Ir(111) with no preadsorbed species, band of the C-H stretch of CH bonded to two C and Ru (the lower in wavenumber of 2 such; one mode per cell) at the reacting site after the step Ru(EtCp)2 → C14H17Ru* + H* (Ru(EtCp)2 dissociates at a C-H bond of an ethyl's CH3), 1.0 nm² cell | rev-vdW-DF2 (remark: the product may have lower forms) | mean bond distance of the stretching bonds 1.092 Å
tetragonal (P42/nmc) phase of HfO2 doped with Na on 6.25% of cation sites, with 4.69% of the O sites vacant for charge compensation, stress-free, one quasi-random Hf30Na2O61 cell | hybrid DFT (HSE06) (remark: not checked against measurements; the tetragonal cell is distorted, and is tetragonal only on average) | smallest pseudocubic lattice constant 5.091 Å | intermediate-length cell edge in the pseudocubic setting 5.099 Å | longest pseudocubic lattice constant 5.131 Å
amorphous In-Ga-Zn oxide (In:Ga:Zn = 2:1:2), O atom (bonded to 1 Ga and 3 Zn; 2.43 Å from the defect) at an O vacancy holding one H (charge -1; as H on metal; the missing O was bonded to 2 In and 2 Zn; nearest metals In at 2.0 Å, Zn at 2.0 Å, In at 2.1 Å, Zn at 2.3 Å and Ga at 3.4 Å) | LAK on r²SCAN geometries (remark: such values missed their lab check; a learned potential made the glass; it may ionize in a larger cell; metals trap two of the electrons, and in HSE06 such forms are almost never as stable as charge +1; the sign means little, as η is near 1) | C_Q (e²qQ/h) of ¹⁷O -2.24 MHz
In-Ga-Zn oxide (amorphous, 4:2:3 metal atomic ratio), O atom (bonded to 2 In, 1 Ga and 1 Zn; to 2 In and 1 Ga without the defect; 3.13 Å from the defect) at an O vacancy holding two H (charge 0; as two H on metals; the missing O was bonded to 1 In, 1 Ga and 2 Zn; nearest metals Ga at 1.6 Å, Zn at 1.9 Å, In at 2.5 Å, Zn at 2.7 Å and Zn at 3.4 Å) | DFT (r2SCAN) (remark: such values missed their lab check; a learned potential made the glass) | C_Q (e²qQ/h) of ¹⁷O 2.65 MHz | quadrupolar asymmetry parameter η_Q 0.79
cubic SrTiO3 (Pm-3m) doped with Ta on 6.25% of the Ti sites (1.0×10²¹ cm⁻³), periodic array of neutral dopants, at the undoped r2SCAN lattice, no spin-orbit coupling | HSE06 on r²SCAN geometries (remark: not checked against measurements) | calculated band gap of the pristine host 3.306 eV
ordered Mg0.5Zn0.5Se in P-4m2, point defect Cu(Mg), an ordered alloy | hybrid DFT (HSE06) (remark: less sure for a partly filled d or f shell; a charge may not be stable; the host's gap may be too narrow; this method missed its lab check) | (+1/0) charge transition level above the VBM 0.05 eV | donor ionization energy (+1/0) 2.90 eV
cubic GaP, V(P)–Mg(Ga) pair, charge -1, spin 1/2, about Cs symmetry, nucleus: Ga with 3 P at 2.38 to 2.46 Å, 3.62 Å from the atom with the most spin, mean of 2 alike | hybrid DFT (HSE06) (remark: the isotropic part lacks core polarization) | ⁶⁹Ga A-tensor eigenvalue of least magnitude 334 MHz | intermediate-magnitude principal value of the ⁶⁹Ga hyperfine tensor 340 MHz | ⁶⁹Ga A-tensor eigenvalue of largest magnitude 370 MHz
(101)-oriented alpha-cristobalite SiO2 with 4.9 Q3 Si-OH surface sites per nm², band of the O-H stretch of hydrogen-bonded OH bonded to Si (the higher in wavenumber of 2 such; one mode per cell) at the reacting site after the step O-MoCl4* + H2O → O-MoCl3(OH)* + HCl (earlier: MoCl5 binds at O-H and loses Cl as HCl), 1.6 nm² cell | r²SCAN+rVV10 (remark: not checked against measurements; the product may have lower forms) | integrated IR absorption intensity per cell, polarised along the surface normal 130 km/mol